{"compound": "Sr2Fe3Sb(PO4)6", "space_group": "R3, #146", "method": "r2SCAN+U+rVV10", "largest local moment [μB]": 4.07, "μ_0M [T]": 0.13, "energy advantage of parallel spin alignment over the best alternative arrangement [meV per magnetic atom]": -10}
{"compound": "Sr2PdO3", "space_group": "Immm", "method": "r2SCAN meta-GGA", "crystallographic density D_x [g/cm³]": 6.05, "formation energy ΔE_cp relative to the most competing phases [meV per atom]": -39, "atomisation energy per atom [eV atom⁻¹]": 4.98, "measured": "density = 6.06 g/cm³ (X-ray density, X-ray powder diffraction)"}
{"compound": "RbV4O10", "space_group": "C2/m", "method": "r2SCAN meta-GGA", "minimum plasma frequency over polarization directions [eV]": 0.00, "principal plasma energy ratio ħω_p,mid/ħω_p,max": 0.08, "solar-weighted absorptance of a planar surface [%]": 82, "luminous transmittance in daylight (10 nm film) [%]": 90, "localised surface plasmon Q factor (−ε_1/ε_2) for 633 nm light": 0.00, "R at 633 nm [%]": 13}
{"compound": "CrTeBr", "space_group": "Pmmn, #59", "method": "r2SCAN+rVV10", "cell volume per atom [Å3/atom]": 26.4}
{"compound": "Sc5NbRu6", "space_group": "Immm, #71", "method": "r2SCAN meta-GGA", "magnetic moment [μB per atom]": 0.00}
{"compound": "Cu2BeGeS4", "space_group": "I-42m", "method": "ensemble Monte Carlo (on r2SCAN's valleys corrected by HSE06)", "electron drift velocity reduction from E_peak to 2E_peak [%]": 5, "electron peak velocity v_peak [10⁷ cm/s]": 0.939, "electric field to reach 90% of the maximum electron drift velocity [kV/cm]": 93, "electron mobility parallel to the electric field (Monte Carlo) [cm2/V·s]": 240, "mean electron energy ⟨E⟩ (F = 100 kV/cm) [eV]": 0.083, "mean electron velocity over the first 50 nm of travel (E = 100 kV/cm) [10⁷ cm/s]": 0.86}
{"compound": "In2ZrSe3", "space_group": "P2_1/m, #11", "method": "r2SCAN meta-GGA", "calculated bandgap energy [eV]": 0.39}
{"compound": "BaTa2O6", "space_group": "P-31m, #162", "method": "HSE06, of the electrons alone, at long wavelengths", "birefringence": 0.215, "RI": 1.872}
{"compound": "Ti3Al3C", "space_group": "Fd-3m, #227", "method": "phonons alone in r2SCAN, at 300 K", "electron mean free path λ at 300 K (r2SCAN, with any SOC correction) [nm]": 2.1, "intrinsic (phonon-limited) resistivity ρ_e-ph at T = 300 K (r²SCAN plus SOC correction, if any) [μΩ·cm]": 116.62}
{"compound": "Ca2IrPdP2", "space_group": "Pmc2_1, #26", "method": "r2SCAN meta-GGA", "cell volume per atom [Å3/atom]": 19.6}
{"compound": "SiSe2", "space_group": "I-42d, #122", "method": "HSE06+D3", "calculated minimum direct band gap [eV]": 3.03, "crystallographic density D_x [g/cm³]": 4.25, "formation energy ΔE_cp relative to the most competing phases [meV per atom]": 5, "measured": "SiSe2 (phase not stated): density = 3.665 g/cm³"}
{"compound": "GeSiSe3(201)", "space_group": "C2/m, #12", "method": "r2SCAN+D4", "surface energy σ [J m-2]": 0.24}
{"compound": "Zr5In2C3", "space_group": "R-3m", "method": "phonons alone in r2SCAN, at 300 K", "electron mean free path λ at 300 K (r2SCAN, with any SOC correction) [nm]": 12.9, "intrinsic (phonon-limited) resistivity ρ_e-ph at T = 300 K (r²SCAN plus SOC correction, if any) [μΩ·cm]": 18.82}
{"compound": "perovskite LaYO3", "system": "element: La", "method": "r2SCAN, harmonic", "lowest Γ-point optical phonon frequency (r2SCAN, negative if imaginary) [cm^-1]": 64, "max. phonon frequency at q = 0 (r2SCAN, without NAC) [cm^-1]": 608, "lowest cell-doubling phonon frequency (r2SCAN, negative if imaginary) [cm^-1]": -15, "largest imaginary phonon frequency (r2SCAN, given as negative, 0 if none) [cm^-1]": -15, "highest r2SCAN phonon frequency [cm^-1]": 612}
{"compound": "YNiIn", "space_group": "P-62m", "method": "r2SCAN meta-GGA", "electrical resistivity due to phonon scattering at 300 K in the direction of highest conductivity (r²SCAN plus any spin-orbit coupling correction) [μΩ·cm]": 27.74}
{"compound": "Cd2HfO4(31-1)", "space_group": "C2/m, #12", "method": "r2SCAN meta-GGA", "surface energy σ [J m-2]": 0.90}
{"compound": "Nb2NiSi2", "space_group": "Immm, #71", "method": "r2SCAN meta-GGA", "crystallographic density D_x [g/cm³]": 7.07, "formation energy ΔE_cp relative to the most competing phases [meV per atom]": -36, "atomisation energy per atom [eV atom⁻¹]": 6.14, "total density of states (TDOS) at E_F [per eV per atom]": 0.24}
{"compound": "orthorhombic InS", "space_group": "Pnnm", "method": "r2SCAN+rVV10", "rigidity modulus [GPa]": 22, "Young's modulus [GPa]": 54}
{"compound": "Mn2Pd4GaSb", "space_group": "P4/mmm, #123", "method": "r2SCAN meta-GGA", "magnetic moment [μB per atom]": 1.07}
{"compound": "Sb4Te2Se", "space_group": "R-3m, #166", "method": "r2SCAN+D4", "magnetic moment [μB per atom]": 0.00}
{"compound": "SrFeSbO5", "space_group": "C2/c, #15", "method": "harmonic phonons in HSE06 (as a correction to r2SCAN's, with PBEsol+U's Born charges)", "first moment of the normalized HSE06 phonon DOS [cm^-1]": 360, "vibrational zero-point energy (ZPE) with the HSE06 hybrid functional [meV per atom]": 66.9, "HSE06 frequency of the lowest cell-doubling zone-boundary mode (imaginary modes shown as negative) [cm^-1]": 42, "HSE06 maximum phonon frequency ω_max [cm^-1]": 830, "per-axis RMS thermal displacement of Sr atoms at 0 K from HSE06 [Å]": 0.0429, "HSE06-calculated mean force constant of the strontium sublattice [N/m]": 114.1}
{"compound": "BiNiO3", "space_group": "P-1", "system": "(112) surface", "method": "r2SCAN+U", "ionization potential (IP) [eV]": 6.25}
{"compound": "Mg6N3I2Br", "space_group": "P-3m1, #164", "method": "r2SCAN meta-GGA", "optical dielectric constant calculated with r2SCAN": 5.47}
{"compound": "Pd2AsSe", "space_group": "P2_1/c, #14", "method": "r2SCAN+rVV10, from the Fermi surface", "mean plasma energy ħω_p [eV]": 2.94}